## KHg6 (Pnma)
r2SCAN results
states at the Fermi level per eV per atom of its element (Hg 5d): 0.004

## monoclinic SrPd7Sn2P2 (C2/m)
r2SCAN results
states at the Fermi level per eV per atom of its element (Sr 4d): 0.32
states at the Fermi level per eV per atom of its element (Pd 4d): 0.26
states at the Fermi level per eV per atom of its element (Sn 5s): 0.11
states at the Fermi level per eV per atom of its element (Sn 5p): 0.36
states at the Fermi level per eV per atom of its element (P 3p): 0.48

## Mg2Pt3Al5 (Cmc21)
r2SCAN results
states at the Fermi level per eV per atom of its element (Pt 5d): 0.16
states at the Fermi level per eV per atom of its element (Al 3p): 0.36

## rhombohedral Sr3Au2In7 (R-3m)
r2SCAN results
states at the Fermi level per eV per atom of its element (Sr 4d): 0.45
states at the Fermi level per eV per atom of its element (Au 5d): 0.071
states at the Fermi level per eV per atom of its element (In 5s): 0.067
states at the Fermi level per eV per atom of its element (In 5p): 0.37

## monoclinic Pt4Cu3Ga2 (C2/m)
r2SCAN results
states at the Fermi level per eV per atom of its element (Pt 5d): 0.22
states at the Fermi level per eV per atom of its element (Cu 3d): 0.11
states at the Fermi level per eV per atom of its element (Ga 4s): 0.055
states at the Fermi level per eV per atom of its element (Ga 4p): 0.23

## rhombohedral Y8AuSb3Te4 (R-3m)
r2SCAN+rVV10 results
states at the Fermi level per eV per atom of its element (Y 4d): 0.64
states at the Fermi level per eV per atom of its element (Au 5d): 0.038
states at the Fermi level per eV per atom of its element (Sb 5s): 0.003
states at the Fermi level per eV per atom of its element (Sb 5p): 0.078
states at the Fermi level per eV per atom of its element (Te 5s): 0.004
states at the Fermi level per eV per atom of its element (Te 5p): 0.064

## orthorhombic Zr6NbPd5 (Immm)
r2SCAN results
states at the Fermi level per eV per atom of its element (Zr 4d): 1.24
states at the Fermi level per eV per atom of its element (Nb 4d): 0.58
states at the Fermi level per eV per atom of its element (Pd 4d): 0.36

## SrLaBi (I4/mmm)
r2SCAN+rVV10 results
states at the Fermi level per eV per atom of its element (Sr 4d): 0.31
states at the Fermi level per eV per atom of its element (La 5d): 1.31
states at the Fermi level per eV per atom of its element (La 4f): 0.14
states at the Fermi level per eV per atom of its element (Bi 6s): 0.005
states at the Fermi level per eV per atom of its element (Bi 6p): 0.072

## tetragonal Ca2MnCu3As4 (P-4m2)
r2SCAN results
states at the Fermi level per eV per atom of its element (Ca 3d): 0.076
states at the Fermi level per eV per atom of its element (Mn 3d): 0.057
states at the Fermi level per eV per atom of its element (Cu 3d): 0.069
states at the Fermi level per eV per atom of its element (As 4s): 0.020
states at the Fermi level per eV per atom of its element (As 4p): 0.18

## monoclinic Hf2Ti3Ge4 (P21/c)
r2SCAN results
states at the Fermi level per eV per atom of its element (Hf 5d): 0.66
states at the Fermi level per eV per atom of its element (Ti 3d): 1.12
states at the Fermi level per eV per atom of its element (Ge 4s): 0.008
states at the Fermi level per eV per atom of its element (Ge 4p): 0.097

## Zr4NiSi (I422)
r2SCAN results
states at the Fermi level per eV per atom of its element (Zr 4d): 1.06
states at the Fermi level per eV per atom of its element (Ni 3d): 0.57
states at the Fermi level per eV per atom of its element (Si 3p): 0.23

## monoclinic Co4Ni8Rh (C2/m)
r2SCAN results
states at the Fermi level per eV per atom of its element (Co 3d): 0.87
states at the Fermi level per eV per atom of its element (Ni 3d): 0.74
states at the Fermi level per eV per atom of its element (Rh 4d): 0.64

## Mg2AgIn2 (Amm2)
r2SCAN results
states at the Fermi level per eV per atom of its element (Ag 4d): 0.043
states at the Fermi level per eV per atom of its element (In 5s): 0.10
states at the Fermi level per eV per atom of its element (In 5p): 0.48

## Sc6NiAl2 (P-62m)
r2SCAN results
states at the Fermi level per eV per atom of its element (Sc 3d): 0.83
states at the Fermi level per eV per atom of its element (Ni 3d): 0.22
states at the Fermi level per eV per atom of its element (Al 3p): 0.30

## IrPt2Sb6 (P-31m)
r2SCAN results
states at the Fermi level per eV per atom of its element (Ir 5d): 0.25
states at the Fermi level per eV per atom of its element (Pt 5d): 0.090
states at the Fermi level per eV per atom of its element (Sb 5s): 0.016
states at the Fermi level per eV per atom of its element (Sb 5p): 0.37

## orthorhombic VMoB2 (Pmc21)
r2SCAN results
states at the Fermi level per eV per atom of its element (V 3d): 1.04
states at the Fermi level per eV per atom of its element (Mo 4d): 0.65
states at the Fermi level per eV per atom of its element (B 2p): 0.087

## Mg3Ni2RhIn3 (P-62m)
r2SCAN results
states at the Fermi level per eV per atom of its element (Ni 3d): 0.63
states at the Fermi level per eV per atom of its element (Rh 4d): 0.40
states at the Fermi level per eV per atom of its element (In 5s): 0.092
states at the Fermi level per eV per atom of its element (In 5p): 0.45

## orthorhombic LaCo2Ni3 (Pmma)
r2SCAN results
states at the Fermi level per eV per atom of its element (La 5d): 0.31
states at the Fermi level per eV per atom of its element (La 4f): 0.053
states at the Fermi level per eV per atom of its element (Co 3d): 0.67
states at the Fermi level per eV per atom of its element (Ni 3d): 0.46

## monoclinic La6SiP2Se3 (C2/m)
r2SCAN+rVV10 results
states at the Fermi level per eV per atom of its element (La 5d): 0.50
states at the Fermi level per eV per atom of its element (La 4f): 0.072
states at the Fermi level per eV per atom of its element (Si 3p): 0.15
states at the Fermi level per eV per atom of its element (P 3p): 0.058
states at the Fermi level per eV per atom of its element (Se 4p): 0.057

## Pt2VSe3 (P21/m)
r2SCAN+rVV10 results
states at the Fermi level per eV per atom of its element (Pt 5d): 0.42
states at the Fermi level per eV per atom of its element (V 3d): 0.81
states at the Fermi level per eV per atom of its element (Se 4p): 0.34

## monoclinic SnVTe4 (C2/m)
r2SCAN+rVV10 results
states at the Fermi level per eV per atom of its element (Sn 5s): 0.018
states at the Fermi level per eV per atom of its element (Sn 5p): 0.069
states at the Fermi level per eV per atom of its element (V 3d): 0.66
states at the Fermi level per eV per atom of its element (Te 5s): 0.008
states at the Fermi level per eV per atom of its element (Te 5p): 0.48

## hexagonal Nb4C2BiAs (P-6m2)
r2SCAN results
states at the Fermi level per eV per atom of its element (Nb 4d): 0.67
states at the Fermi level per eV per atom of its element (C 2p): 0.082
states at the Fermi level per eV per atom of its element (Bi 6s): 0.017
states at the Fermi level per eV per atom of its element (Bi 6p): 0.26
states at the Fermi level per eV per atom of its element (As 4s): 0.013
states at the Fermi level per eV per atom of its element (As 4p): 0.11

## orthorhombic Nb5VMo6 (Immm)
r2SCAN results
states at the Fermi level per eV per atom of its element (Nb 4d): 0.37
states at the Fermi level per eV per atom of its element (V 3d): 0.58
states at the Fermi level per eV per atom of its element (Mo 4d): 0.51

## tetragonal CoAl2 (I4/mmm)
r2SCAN results
states at the Fermi level per eV per atom of its element (Co 3d): 0.43
states at the Fermi level per eV per atom of its element (Al 3p): 0.049